| crystal | space group | system | functional | remark | hole mass (harmonic mean over directions) [m_e] |
|---|---|---|---|---|---|
| cubic perovskite KMgF3 | Pm-3m, no. 221 | - | DFT-PBEsol | doubtful | 2.464 |
| SrCaC2O6 | Pmc21, no. 26 | (001)-plane biaxial strain: +0.75% | DFT-r2SCAN | doubtful | 3.904 |